At the r2SCAN+rVV10 level, 3-atom titanium cluster on an unsupported MoS2 monolayer with one out of 16 upper-layer S atoms missing (lowest-energy isomer identified, without surface reaction) (remark: this method missed its lab check; the program warned about an electronic state; the flat form isn't level) shows an energy per atom relative to the bulk metal of 1.00 eV and a cluster binding energy per atom with respect to atoms in vacuum (> 0 if bound) of 3.88 eV.